| Crystal | Space group | System | Functional | Result |
|---|---|---|---|---|
| Ge$_{13}$SiC$_{2}$ | P1 | Sb-for-Ge substitution (site 2 of 13), site fraction 1/26 | r2SCAN+rVV10 | substitution energy E$_{sub}$ 0.44 eV |
| tetragonal SrHfO3 | I4/mcm | Ti substituting for Sr, 1 in 8 | r2SCAN | lattice constant a 5.721 Å; unit cell dimension c 8.177 Å; average distance from the impurity site to the 8 nearest atoms 2.711 Å; relative change in volume per atom -1.484 % |
| copper sulfate (CuSO$_{4}$) | P-42c | (101) face, 11.8 Å thick layer | r2SCAN | magnetic moment per atom 0.15 μ_B/atom |
| Ni$_{4}$PtFe$_{3}$ | R-3m | - | PBEsol+DMFT | largest persistent d-electron local moment in the paramagnet 2.364 μB; maximum instantaneous local moment of a d shell 2.659 μB |